Calculated properties

optB88-vdW//rev-vdW-DF2 run on adsorbed Al(Me-amd)(C2H5)2 on RhAl(110) with Al/Rh termination, Me-amd: N,N'-dimethylacetamidinate (remark: the same calculation in rev-vdW-DF2 missed its lab check) finished: adsorption energy (negative values indicate binding) = -1.84 eV, formation energy referenced to solid Al and gas-phase CH4, NH3 and H2 = 3.98 eV
rev-vdW-DF2 run on TiCl4/c-TaN(100), clean surface, distorted, 0.65 intact molecules per nm² (remark: the same calculation in r2SCAN+rVV10 missed its lab check; the thin slab distorts; the surface is metastable, as it has a lower form) finished: E_ads (negative for stable adsorption) = -4.71 eV
rev-vdW-DF2//r2SCAN+rVV10 run on GeH4 adsorbed on chlorinated monoclinic HfO2(-111), with 2.3 terminal Cl and 6.9 bridging Cl per nm², coverage 0.76 per nm², intact (remark: not checked against measurements) finished: E_ads (negative for stable adsorption) = -0.18 eV
RPBE//rev-vdW-DF2 run on CH3I on the mixed nickel/silicon-terminated NiSi (111) surface (remark: the same calculation in rev-vdW-DF2 missed its lab check) finished: adsorption energy (negative values indicate binding) = -0.04 eV, formation energy relative to CH4(g), HI(g) and H2(g) = 0.69 eV
RPBE-D3//r2SCAN+rVV10 run on Pt(MeCp)Me3 adsorbed on bare Si(100), with buckled dimers (p(2×2)), 0.85 intact molecules per nm² (remark: the same calculation in r2SCAN+rVV10 missed its lab check; partly dissociated, with a bond stretched by over 18%; at best metastable, as a reacted form is lower in r2SCAN+rVV10) finished: E_ads (negative for stable adsorption) = -1.58 eV
ωB97M-V//r2SCAN+rVV10 run on AlCl3/α-Al2O3(0001) adsorption system, fluorinated surface with 15.3 bridging fluorine atoms/nm², 0.73 intact molecules per nm² (remark: not checked against measurements; counts from the monomer, though the vapour can be largely dimers) finished: E_ads (negative for stable adsorption) = -0.44 eV
r2SCAN+rVV10 run on N2H4 adsorbed on the bare a-InGaZnO4 surface (a = amorphous), 0.86 intact molecules per nm² (remark: not checked against measurements; one small patch, and a learned potential made the glass) finished: E_ads (negative for stable adsorption) = -2.17 eV
CCSD(T)-corrected RPA+rSE//r2SCAN+rVV10 run on H2S adsorbed on amorphous SiO2 with 4.1 F per nm², coverage 0.69 per nm², intact (remark: not checked against measurements; one small patch, and a learned potential made the glass; the surface is metastable, as it has a lower form) finished: E_ads (negative for stable adsorption) = -0.25 eV
rev-vdW-DF2 run on SiI3CH3 bound to the Si-terminated (210) face of TiSi (unit cell with b < c < a) (remark: this method missed its lab check; an adsorbate has partly split; some starts fell apart, so it may be short-lived) finished: adsorption energy (negative values indicate binding) = -1.98 eV, formation energy relative to CH4(g), SiH4(g), HI(g) and H2(g) = -3.94 eV
HSE06-D3//r2SCAN+rVV10 run on SiHCl3 adsorbed on Si0.5Ge0.5(100)-(2×1), with one Cl on each dimer atom, coverage 0.82 per nm², intact (remark: not checked against measurements; one random arrangement of the alloy) finished: E_ads (negative for stable adsorption) = -0.36 eV
RPBE-D3//r2SCAN+rVV10 run on acetic acid adsorbed on GaN(0001), with NH2 on three in four of the top Ga atoms and NH3 on the rest, coverage 0.95 per nm², intact (remark: not checked against measurements; the slab has an unscreened polarization field; at best metastable, as a reacted form is lower in r2SCAN+rVV10) finished: E_ads (negative for stable adsorption) = -0.56 eV
vdW-DF2 run on clean Ru(0001) surface with adsorbed methanol, 0.99 intact molecules per nm² (remark: the same calculation in r2SCAN+rVV10 missed its lab check) finished: E_ads (negative for stable adsorption) = -0.58 eV
HSE06-D3//r2SCAN+rVV10 run on SiCl2 adsorbate on a bare germanium (100) substrate, p(2×2) buckled-dimer surface, 0.78 intact molecules per nm² (remark: the same calculation in r2SCAN+rVV10 missed its lab check) finished: E_ads (negative for stable adsorption) = -2.30 eV
rev-vdW-DF2//r2SCAN+rVV10 run on TiCl4 adsorbed on zinc-blende ZnS(110), with one H2S for each top Zn, a third of them split into SH and H, coverage 0.82 per nm², intact (remark: not checked against measurements) finished: E_ads (negative for stable adsorption) = -0.54 eV
ωB97M-V//r2SCAN+rVV10 run on adsorbed HCOOH on 4H-SiC(0001):OH with every surface Si site bearing one OH, 1.02 intact molecules per nm² (remark: not checked against measurements; an idealized termination) finished: E_ads (negative for stable adsorption) = -0.58 eV
r2SCAN+rVV10//rev-vdW-DF2 run on SiH3Cl on the Si/Ti-terminated C54 TiSi2(131) surface (a < b < c setting) (remark: the same calculation in rev-vdW-DF2 missed its lab check; some starts fell apart, so it may be short-lived) finished: adsorption energy (negative values indicate binding) = -1.61 eV, formation energy relative to SiH4(g), HCl(g) and H2(g) = -2.40 eV
rev-vdW-DF2//r2SCAN+rVV10 run on H2S adsorbed on β-Si3N4(0001) with 6.0 Cl and 6.0 NH per nm², coverage 0.67 per nm², intact (remark: not checked against measurements) finished: E_ads (negative for stable adsorption) = -0.15 eV
optB88-vdW//rev-vdW-DF2 run on Mo(111) with adsorbed MoBr3 (remark: the same calculation in rev-vdW-DF2 missed its lab check; some starts fell apart, so it may be short-lived) finished: adsorption energy (negative values indicate binding) = -7.34 eV, energy of formation from Mo(s), HBr(g) and H2(g) = -6.76 eV
HSE06-D3//r2SCAN+rVV10 run on HCl adsorbed on fluorinated bixbyite Y2O3(111), with 3.1 bridging F per nm², coverage 0.52 per nm², intact (remark: not checked against measurements; at best metastable, as a reacted form is lower in r2SCAN+rVV10) finished: E_ads (negative for stable adsorption) = -0.43 eV
r2SCAN+rVV10//rev-vdW-DF2 run on CH3CHCH2 adsorbed on Cu(111) (remark: the same calculation in rev-vdW-DF2 missed its lab check) finished: adsorption energy (negative values indicate binding) = -0.67 eV, ΔE_f [CH4(g)/H2(g) reference] = 2.50 eV
RPBE-D3//r2SCAN+rVV10 run on ZnCl2* on bixbyite In2O3(111) fluorinated to 10.1 F per nm², 0.56 intact molecules per nm² (remark: not checked against measurements; one of several forms of this termination) finished: E_ads (negative for stable adsorption) = -1.25 eV
r2SCAN+rVV10 run on AlHMe2 adsorbed on bare TiN(100), 0.86 intact molecules per nm² (remark: this method missed its lab check; counts from the monomer, though the vapour can be largely dimers) finished: E_ads (negative for stable adsorption) = -2.58 eV
r2SCAN+rVV10//rev-vdW-DF2 run on adsorbed SiCl2 on Rh(111) with preadsorbed CO at 7.9 per nm², periodic surface cell of 1.01 square nanometres (remark: the same calculation in rev-vdW-DF2 missed its lab check on clean surfaces; the slab's lower magnetic state isn't used) finished: adsorption energy (negative values indicate binding) = -3.54 eV, coverage-induced change in adsorption energy from the clean surface (positive if weaker) = 0.47 eV
r2SCAN+rVV10 run on 3-hexyne adsorbed on amorphous Si2N2O with 1.7 NH2, 3.4 OH and 3.4 NH per nm², coverage 0.85 per nm², intact (remark: not checked against measurements; one small patch, and a learned potential made the glass; the surface is metastable, as it has a lower form) finished: E_ads (negative for stable adsorption) = -0.75 eV